Computed values

With hybrid DFT (HSE06), we obtain for RbAlSbH (space group P3m1) a lattice parameter a of 4.416 angstrom, a unit-cell edge length c of 6.390 angstrom, a ρ of 3.620 g/cm^3, an average nearest-neighbour interatomic distance of 2.191 angstrom and a mean shortest distance from Al to any other atom of 1.651 angstrom.
Calculations on W2Mo2Ru3Pt (space group Cmm2) with PET-OMat-S (machine-learned potential) (remark: without LO-TO splitting) yield a maximum zone-center phonon frequency (no LO-TO splitting) of 236 1/cm.
Calculations on YCo3B2 (space group P6/mmm) (keeping the ScCo3B2 lattice) with DFT (r2SCAN) (remark: doubtful) yield a magnetic moment of 0.1 μB/atom.
With hybrid DFT (HSE06), we obtain for BeZn3Te4 (space group P-43m) (biaxial ε∥ = +3%, (001) plane) a calculated band gap of 2.4 eV.